Computed values

gas-phase electron-impact dissociative ionization MoO(OH) + e⁻ → OH⁺ + MoO + 2e⁻ / B2GP-PLYP-D3(BJ)//ωB97X-D3(BJ) (remark: not checked against measurements) / thermochemical threshold energy at 0 K 17.96 eV
splitting of surface-bound CH3OH into surface-bound CH3O and one hydrogen adatom on the (001) face of beta-Mo2N terminated by molybdenum and nitrogen / optB88-vdW//rev-vdW-DF2 (remark: the same calculation in rev-vdW-DF2 missed its lab check) / activation barrier from the adsorbed reactant 0.57 eV / energy of the transition state relative to the gas-phase reactant -0.45 eV